Calculations on the (110) surface of ThGeO4 (I41/amd) (12.8 Å film) with HSE06+D3(BJ) yield a calculated Eg^dir of 5.223 eV.

Calculations on w-aluminum nitride with HSE06@PBE yield a calculated Eg^dir of 5.356 eV. Experimentally, it has a band gap of 5.9 eV.

Calculations on a thin film exposing the (110) face of indium bismuthide (t ≈ 10 Å, outermost Bi atoms replaced with As) with r2SCAN yield a calculated Eg^dir of 0.265 eV.

With HSE03, we obtain for Zr3TiSe8 (Pmm2) (remark: doubtful: differences from other cells or methods may come from unequal k-meshes, smearings or other settings) a calculated Eg^dir of 1.137 eV.